initially bare α-Al2O3(1-102), after adsorbing 1.6 HF per nm², 1.22 nm² cell / r2SCAN+rVV10 (remark: from a provisional projection) / mean ICOHP of the intact back bonds to Al before the modification (surface O bonded to 1 H of the added atoms) -5.51 eV / mean ICOHP of the intact back bonds to Al after the modification (surface O bonded to 1 H of the added atoms) -3.94 eV